orthorhombic MnYFrSe3 (Cmcm) / r²SCAN+rVV10 / valence-band separation Ev1 − Ev2 within the VBM spin channel 0.00 eV
monoclinic FeNa3O3 (P21/c) / r²SCAN+U / valence-band separation Ev1 − Ev2 within the VBM spin channel 0.00 eV